crystal; case; functional; remark; result
F_O in amorphous In-Ga-Zn-O (In:Ga:Zn = 2:3:1); 3-site average, replaced O surrounded by 2 In and 2 Ga; DFT-HSE06; "a learned potential made the glass; not checked against measurements"; "O vacancy filling energy relative to ½F2 (q = 0 empty, q = +1 filled, E_F at the CBM, negative if exothermic) -4.46 eV; O vacancy filling energy relative to ½F2 (q = +2 empty, q = +1 filled, E_F at the CBM, negative if exothermic) -4.69 eV"
N on O's site in amorphous In-Ga-Zn oxide (In:Ga:Zn = 5:1:3); at an O site originally bonded to Ga at 1.85 Å, Zn at 1.94 Å, Zn at 1.95 Å; HISS; "a learned potential made the glass; not checked against measurements, and a related check on crystals missed; one site in one model"; "O vacancy filling energy relative to ½N2 (q = 0 empty, q = -1 filled, E_F at the CBM, negative if exothermic) -1.00 eV; O vacancy filling energy relative to ½N2 (q = +2 empty, q = -1 filled, E_F at the CBM, negative if exothermic) -1.30 eV"
N_O in amorphous In-Ga-Zn-O (In:Ga:Zn = 4:1:1); averaged over sites; DFT-r2SCAN; "a learned potential made the glass; not checked against measurements, and a related check on crystals missed; the sites that gave a value needn't be typical"; O vacancy filling energy relative to ½N2 (q = +2 empty, q = -1 filled, E_F at the CBM, negative if exothermic) 2.11 eV
nitrogen substituting for oxygen in amorphous indium gallium oxide with In:Ga = 2:1; O site with d(O–Ga) = 1.90 Å and d(O–In) = 2.03, 2.18 Å in the defect-free cell; DFT-r2SCAN; "a learned potential made the glass; not checked against measurements, and a related check on crystals missed; one site in one model"; "O vacancy filling energy relative to ½N2 (q = 0 empty, q = -1 filled, E_F at the CBM, negative if exothermic) 1.49 eV; O vacancy filling energy relative to ½N2 (q = +2 empty, q = -1 filled, E_F at the CBM, negative if exothermic) 2.17 eV"
substitutional nitrogen impurity (N_O) in low-density (5.24 g cm⁻³) amorphous InGaZnO4; O site with Ga–O = 1.83 Å, Zn–O = 1.98 Å and In–O = 2.05 Å before defect formation; DFT-r2SCAN; "a learned potential made the glass; not checked against measurements, and a related check on crystals missed; one site in one model"; "O vacancy filling energy relative to ½N2 (q = 0 empty, q = -1 filled, E_F at the CBM, negative if exothermic) 0.81 eV; O vacancy filling energy relative to ½N2 (q = +2 empty, q = -1 filled, E_F at the CBM, negative if exothermic) 0.23 eV"
F on O's site in amorphous In-Zn oxide (In:Zn = 1:5); at an O site originally bonded to Zn at 1.98 Å, Zn at 2.01 Å, In at 2.16 Å, In at 2.23 Å; DFT-r2SCAN; "a learned potential made the glass; not checked against measurements; one site in one model"; "O vacancy filling energy relative to ½F2 (q = 0 empty, q = +1 filled, E_F at the CBM, negative if exothermic) -5.11 eV; O vacancy filling energy relative to ½F2 (q = +2 empty, q = +1 filled, E_F at the CBM, negative if exothermic) -4.70 eV"
fluorine substituting for oxygen in amorphous gallium zinc oxide with Ga:Zn = 1:1; on a threefold-coordinated O site with Ga (1.84, 1.86 Å) and Zn (1.94 Å) neighbors in the pristine host; DD-PBE0; "a learned potential made the glass; not checked against measurements; one site in one model"; "O vacancy filling energy relative to ½F2 (q = 0 empty, q = +1 filled, E_F at the CBM, negative if exothermic) -2.99 eV; O vacancy filling energy relative to ½F2 (q = +2 empty, q = +1 filled, E_F at the CBM, negative if exothermic) -5.16 eV"
N on O's site in amorphous In2O3; at an O site originally bonded to In at 2.09 Å, In at 2.14 Å, In at 2.17 Å; HISS; "a learned potential made the glass; not checked against measurements, and a related check on crystals missed; one site in one model"; O vacancy filling energy relative to ½N2 (q = +2 empty, q = -1 filled, E_F at the CBM, negative if exothermic) 2.13 eV
N on O's site in amorphous In-Ga-Zn oxide (In:Ga:Zn = 2:1:1); at an O site originally bonded to Ga at 1.86 Å, Ga at 1.90 Å, In at 2.05 Å; DFT-HSE06; "a learned potential made the glass; not checked against measurements, and a related check on crystals missed; one site in one model"; "O vacancy filling energy relative to ½N2 (q = 0 empty, q = -1 filled, E_F at the CBM, negative if exothermic) 0.80 eV; O vacancy filling energy relative to ½N2 (q = +2 empty, q = -1 filled, E_F at the CBM, negative if exothermic) 0.84 eV"
F_O in amorphous In-Ga-Zn-O (In:Ga:Zn = 1:3:2); O site with Ga–O = 1.84 Å, Zn–O = 1.88 Å and In–O = 2.22 Å before defect formation; HISS; "a learned potential made the glass; not checked against measurements; one site in one model"; "O vacancy filling energy relative to ½F2 (q = 0 empty, q = +1 filled, E_F at the CBM, negative if exothermic) -4.10 eV; O vacancy filling energy relative to ½F2 (q = +2 empty, q = +1 filled, E_F at the CBM, negative if exothermic) -5.55 eV"
chlorine substituting for oxygen in amorphous indium zinc oxide with In:Zn = 1:3; on a fourfold-coordinated O site with Zn (1.97, 1.99, 2.06 Å) and In (2.22 Å) neighbors in the pristine host; DD-PBE0; "a learned potential made the glass; not checked against measurements; one site in one model"; "O vacancy filling energy relative to ½Cl2 (q = 0 empty, q = +1 filled, E_F at the CBM, negative if exothermic) -2.44 eV; O vacancy filling energy relative to ½Cl2 (q = +2 empty, q = +1 filled, E_F at the CBM, negative if exothermic) -2.58 eV"
N on O's site in amorphous In-Ga-Zn oxide (In:Ga:Zn = 1:1:2); at an O site originally bonded to Zn at 1.97 Å, In at 2.12 Å, In at 2.17 Å, In at 2.30 Å; DFT-r2SCAN; "a learned potential made the glass; not checked against measurements, and a related check on crystals missed; one site in one model"; "O vacancy filling energy relative to ½N2 (q = 0 empty, q = -1 filled, E_F at the CBM, negative if exothermic) 0.40 eV; O vacancy filling energy relative to ½N2 (q = +2 empty, q = -1 filled, E_F at the CBM, negative if exothermic) 1.02 eV"
N_O in amorphous In-Ga-Zn-O (In:Ga:Zn = 2:1:3); O position, pre-defect bond distances (Å): 1.86 (Ga), 1.99 (Zn), 2.07 (Zn), 2.24 (In); DD-PBE0; "a learned potential made the glass; not checked against measurements, and a related check on crystals missed; one site in one model"; O vacancy filling energy relative to ½N2 (q = 0 empty, q = -1 filled, E_F at the CBM, negative if exothermic) -0.25 eV
F_O in amorphous In-Ga-Zn-O (In:Ga:Zn = 1:1:4); on a threefold-coordinated O site with Ga (1.85, 1.85 Å) and Zn (1.92 Å) neighbors in the pristine host; HSE06 (relaxed in HSE06); "a learned potential made the glass; not checked against measurements; one site in one model"; "O vacancy filling energy relative to ½F2 (q = 0 empty, q = +1 filled, E_F at the CBM, negative if exothermic) -4.37 eV; O vacancy filling energy relative to ½F2 (q = +2 empty, q = +1 filled, E_F at the CBM, negative if exothermic) -4.70 eV"
Cl on O's site in amorphous In-Ga-Zn oxide (In:Ga:Zn = 10:1:1); at an O site originally bonded to Ga at 1.86 Å, Ga at 1.87 Å, Zn at 1.97 Å; HSE06 (relaxed in HSE06); "a learned potential made the glass; not checked against measurements; one site in one model; includes a lasting rearrangement of the glass"; "O vacancy filling energy relative to ½Cl2 (q = 0 empty, q = +1 filled, E_F at the CBM, negative if exothermic) -2.92 eV; O vacancy filling energy relative to ½Cl2 (q = +2 empty, q = +1 filled, E_F at the CBM, negative if exothermic) -1.11 eV"
chlorine substituting for oxygen in amorphous Ga2O3; O site, d(Ga–O) = 1.81, 1.89, 1.90 Å in the defect-free cell; DD-PBE0; "a learned potential made the glass; not checked against measurements; one site in one model"; "O vacancy filling energy relative to ½Cl2 (q = 0 empty, q = +1 filled, E_F at the CBM, negative if exothermic) 0.22 eV; O vacancy filling energy relative to ½Cl2 (q = +2 empty, q = +1 filled, E_F at the CBM, negative if exothermic) -3.92 eV"
Cl_O in amorphous In-Ga-Zn-O (In:Ga:Zn = 3:1:1); on the O site with neighbors Zn (1.96 Å), Zn (2.06 Å), In (2.08 Å) and Zn (2.14 Å) in the pristine host; DD-PBE0; "a learned potential made the glass; not checked against measurements; one site in one model"; "O vacancy filling energy relative to ½Cl2 (q = 0 empty, q = +1 filled, E_F at the CBM, negative if exothermic) -1.66 eV; O vacancy filling energy relative to ½Cl2 (q = +2 empty, q = +1 filled, E_F at the CBM, negative if exothermic) -2.23 eV"
nitrogen substituting for oxygen in amorphous indium zinc oxide with In:Zn = 2:1; oxygen site, original nearest neighbors: Zn 2.09 Å, In 2.15 Å, In 2.17 Å, In 2.21 Å; DFT-HSE06; "a learned potential made the glass; not checked against measurements, and a related check on crystals missed; one site in one model"; O vacancy filling energy relative to ½N2 (q = +2 empty, q = -1 filled, E_F at the CBM, negative if exothermic) 1.29 eV
Cl on O's site in amorphous In-Ga oxide (In:Ga = 1:1); at an O site originally bonded to Ga at 1.83 Å, In at 2.09 Å, In at 2.10 Å; DFT-r2SCAN; "a learned potential made the glass; not checked against measurements; one site in one model"; "O vacancy filling energy relative to ½Cl2 (q = 0 empty, q = +1 filled, E_F at the CBM, negative if exothermic) -2.16 eV; O vacancy filling energy relative to ½Cl2 (q = +2 empty, q = +1 filled, E_F at the CBM, negative if exothermic) -1.14 eV"
nitrogen substituting for oxygen in amorphous gallium zinc oxide with Ga:Zn = 1:5; oxygen site, original nearest neighbors: Ga 1.82 Å, Zn 1.94 Å, Zn 2.07 Å, Zn 2.11 Å; DFT-HSE06; "a learned potential made the glass; not checked against measurements, and a related check on crystals missed; one site in one model; includes a lasting rearrangement of the glass"; "O vacancy filling energy relative to ½N2 (q = 0 empty, q = -1 filled, E_F at the CBM, negative if exothermic) 0.43 eV; O vacancy filling energy relative to ½N2 (q = +2 empty, q = -1 filled, E_F at the CBM, negative if exothermic) -0.45 eV"
N on O's site in amorphous In-Ga-Zn oxide (In:Ga:Zn = 3:2:1); mean over sites; DFT-r2SCAN; "a learned potential made the glass; not checked against measurements, and a related check on crystals missed"; "O vacancy filling energy relative to ½N2 (q = 0 empty, q = -1 filled, E_F at the CBM, negative if exothermic) 0.25 eV; O vacancy filling energy relative to ½N2 (q = +2 empty, q = -1 filled, E_F at the CBM, negative if exothermic) 0.72 eV"
chlorine substituting for oxygen in amorphous indium gallium oxide with In:Ga = 1:5; O site, d(Ga–O) = 1.84, 1.84, 1.92 Å in the defect-free cell; DD-PBE0; "a learned potential made the glass; not checked against measurements; one site in one model; includes a lasting rearrangement of the glass"; "O vacancy filling energy relative to ½Cl2 (q = 0 empty, q = +1 filled, E_F at the CBM, negative if exothermic) -0.89 eV; O vacancy filling energy relative to ½Cl2 (q = +2 empty, q = +1 filled, E_F at the CBM, negative if exothermic) -3.64 eV"
F on O's site in amorphous In-Ga-Zn oxide (In:Ga:Zn = 2:1:2); at an O site originally bonded to Zn at 2.01 Å, In at 2.08 Å, In at 2.19 Å, In at 2.24 Å; HSE06 (relaxed in HSE06); "a learned potential made the glass; not checked against measurements; one site in one model"; "O vacancy filling energy relative to ½F2 (q = 0 empty, q = +1 filled, E_F at the CBM, negative if exothermic) -4.00 eV; O vacancy filling energy relative to ½F2 (q = +2 empty, q = +1 filled, E_F at the CBM, negative if exothermic) -5.35 eV"
Cl_O in amorphous In-Ga-Zn-O (In:Ga:Zn = 1:4:1); O site with Ga–O = 1.82 Å, Zn–O = 1.96 Å and In–O = 2.08 Å before defect formation; HISS; "a learned potential made the glass; not checked against measurements; one site in one model"; "O vacancy filling energy relative to ½Cl2 (q = 0 empty, q = +1 filled, E_F at the CBM, negative if exothermic) -1.02 eV; O vacancy filling energy relative to ½Cl2 (q = +2 empty, q = +1 filled, E_F at the CBM, negative if exothermic) -3.46 eV"
F on O's site in amorphous In-Ga-Zn oxide (In:Ga:Zn = 4:2:3); at an O site originally bonded to Ga at 1.89 Å, Ga at 1.92 Å, In at 2.29 Å, In at 2.30 Å; HSE06 (relaxed in HSE06); "a learned potential made the glass; not checked against measurements; one site in one model"; "O vacancy filling energy relative to ½F2 (q = 0 empty, q = +1 filled, E_F at the CBM, negative if exothermic) -4.78 eV; O vacancy filling energy relative to ½F2 (q = +2 empty, q = +1 filled, E_F at the CBM, negative if exothermic) -3.92 eV"
fluorine substituting for oxygen in amorphous indium zinc oxide with In:Zn = 5:1; O site, d(In–O) = 2.04, 2.11, 2.15 Å in the defect-free cell; DD-PBE0; "a learned potential made the glass; not checked against measurements; one site in one model"; "O vacancy filling energy relative to ½F2 (q = 0 empty, q = +1 filled, E_F at the CBM, negative if exothermic) -4.53 eV; O vacancy filling energy relative to ½F2 (q = +2 empty, q = +1 filled, E_F at the CBM, negative if exothermic) -4.52 eV"
chlorine substituting for oxygen in amorphous indium gallium oxide with In:Ga = 3:1; averaged over sites; DFT-r2SCAN; "a learned potential made the glass; not checked against measurements"; O vacancy filling energy relative to ½Cl2 (q = +2 empty, q = +1 filled, E_F at the CBM, negative if exothermic) -1.02 eV
fluorine substituting for oxygen in amorphous indium gallium oxide with In:Ga = 1:2; on a threefold-coordinated O site with Ga (1.94, 1.97 Å) and In (2.19 Å) neighbors in the pristine host; DD-PBE0; "a learned potential made the glass; not checked against measurements; one site in one model"; "O vacancy filling energy relative to ½F2 (q = 0 empty, q = +1 filled, E_F at the CBM, negative if exothermic) -4.63 eV; O vacancy filling energy relative to ½F2 (q = +2 empty, q = +1 filled, E_F at the CBM, negative if exothermic) -4.79 eV"
F on O's site in amorphous In-Zn oxide (In:Zn = 1:1); at an O site originally bonded to Zn at 1.95 Å, In at 2.05 Å, In at 2.11 Å; DD-PBE0; "a learned potential made the glass; not checked against measurements; one site in one model"; "O vacancy filling energy relative to ½F2 (q = 0 empty, q = +1 filled, E_F at the CBM, negative if exothermic) -4.12 eV; O vacancy filling energy relative to ½F2 (q = +2 empty, q = +1 filled, E_F at the CBM, negative if exothermic) -4.66 eV"
F_O in amorphous In-Ga-Zn-O (In:Ga:Zn = 3:1:2); at an O position whose bonds to In were 2.10, 2.18, 2.21 and 2.27 Å long before the defect was created; HISS; "a learned potential made the glass; not checked against measurements; one site in one model"; "O vacancy filling energy relative to ½F2 (q = 0 empty, q = +1 filled, E_F at the CBM, negative if exothermic) -4.98 eV; O vacancy filling energy relative to ½F2 (q = +2 empty, q = +1 filled, E_F at the CBM, negative if exothermic) -5.27 eV"
fluorine substituting for oxygen in amorphous indium zinc oxide with In:Zn = 1:2; O site with d(O–Zn) = 1.88 Å and d(O–In) = 2.03, 2.05 Å in the defect-free cell; HISS; "a learned potential made the glass; not checked against measurements; one site in one model"; "O vacancy filling energy relative to ½F2 (q = 0 empty, q = +1 filled, E_F at the CBM, negative if exothermic) -3.73 eV; O vacancy filling energy relative to ½F2 (q = +2 empty, q = +1 filled, E_F at the CBM, negative if exothermic) -5.39 eV"
F_O in amorphous In-Ga-Zn-O (In:Ga:Zn = 1:2:1); O site, d(Ga–O) = 1.88, 1.93, 1.98 Å in the defect-free cell; HSE06 (relaxed in HSE06); "a learned potential made the glass; not checked against measurements; one site in one model"; "O vacancy filling energy relative to ½F2 (q = 0 empty, q = +1 filled, E_F at the CBM, negative if exothermic) -4.74 eV; O vacancy filling energy relative to ½F2 (q = +2 empty, q = +1 filled, E_F at the CBM, negative if exothermic) -4.31 eV"